First-principles data

Compound & Space group & System & Theory & Remark & Surface formation energy [J m⁻²] \\
\hline
(10-10)-oriented Y3ZnGa3Ge2 surface & P-62m & 18.3 Å thick film & PET-OMAD-S (machine-learned potential) & - & 1.01 \\
(0 0 1)-oriented Ni5SnAs2 surface & Immm & 11.1 Å thick film & r2SCAN & - & 1.20 \\
(0 0 1)-oriented V3Ru surface & Cmcm & 4.2 Å thick film & PET-MAD-S 1.6 (machine-learned potential) & - & 2.88 \\
(0001)-oriented Ti3Mo2 surface & R-3m & 4.6 Å thick film & EAM (force field) & - & 1.89 \\
(1 0 0)-oriented YNbSn surface & P4/nmm & 8.3 Å thick film & HSE06 & doubtful: it includes the strain energy of another functional's geometry & 1.52 \\
(1 1 0)-oriented Mg2Y3Ag surface & P4/mmm & 10.4 Å thick film & r2SCAN & - & 1.06 \\
(11-20)-oriented InAlPSb surface & R3m & 4.2 Å thick film & PET-OMat-S (machine-learned potential) & - & 0.28 \\
Ir8Pt & I4/mmm & (101) surface, 13.9 Å film & r2SCAN & - & 3.01 \\
(1 1 0)-oriented V2AgO6 surface & P-1 & 9.9 Å thick film & PET-OMat-S (machine-learned potential) & - & 0.36 \\
(1 1 0)-oriented Ti5Co3Al2 surface & P4/mmm & 6.1 Å thick film & EAM (force field) & - & 1.45 \\
(11-20)-oriented Mg3Ga surface & P-6m2 & 4.8 Å thick film & HISS & doubtful: it includes the strain energy of another functional's geometry & 0.72 \\
(1 0 1)-oriented Zr2Ir surface & I4/mcm & 8.5 Å thick film & PET-OMat-S (machine-learned potential) & - & 1.69 \\